r2SCAN+rVV10 run on a shorted capacitor of wurtzite AlN (0001) between Ti-ended TiN(111) electrodes, 12 cation planes thick, rock-salt TiN strained to fit the film, abrupt single-domain model, at the interface that the polarization points away from (remark: not checked against measurements) finished: areal density of contacts from the film's N to the electrode's Ti = 12.0 per nm², shortest length of contacts from the film's N to the electrode's Ti = 2.04 Å, mean length of contacts from the film's N to the electrode's Ti = 2.04 Å, areal density of contacts from the film's Al to the electrode's Ti = 36.0 per nm², shortest length of contacts from the film's Al to the electrode's Ti = 3.17 Å, mean length of contacts from the film's Al to the electrode's Ti = 3.17 Å
r2SCAN+rVV10 run on shorted thin-film capacitor of wurtzite-structured Al0.67Sc0.33N(0001) with Ti-terminated TiN(111) as top and bottom electrodes, 8 cation planes thick, ordered alloy with zigzag chains of the rarer cation, rock-salt TiN strained to fit the film, abrupt single-domain model, with 2/3 N added for each outermost cation at its top interface, polarized away from the top interface, at the interface that the polarization points away from (remark: not checked against measurements; the electrode is strained by up to 5.6%; an electrode reconstructed) finished: areal density of contacts from the film's N to the electrode's Ti = 36.2 per nm², shortest length of contacts from the film's N to the electrode's Ti = 1.94 Å, mean length of contacts from the film's N to the electrode's Ti = 2.04 Å, areal density of contacts from the film's Al to the electrode's Ti = 7.2 per nm², shortest length of contacts from the film's Al to the electrode's Ti = 2.54 Å, mean length of contacts from the film's Al to the electrode's Ti = 2.87 Å
r2SCAN+rVV10 run on a shorted capacitor of wurtzite Ga0.67Sc0.33N (0001) between Ti-ended TiN(111) electrodes, 8 cation planes thick, ordered alloy with zigzag chains of the rarer cation, rock-salt TiN strained to fit the film, single domain, at the interface that the polarization points toward (remark: not checked against measurements; an interface reacted; the film reconstructed here) finished: areal density of contacts from the film's N to the electrode's Ti = 31.7 per nm², shortest length of contacts from the film's N to the electrode's Ti = 1.98 Å, mean length of contacts from the film's N to the electrode's Ti = 2.03 Å, areal density of contacts from the film's Ga to the electrode's Ti = 21.1 per nm², shortest length of contacts from the film's Ga to the electrode's Ti = 2.72 Å, mean length of contacts from the film's Ga to the electrode's Ti = 3.11 Å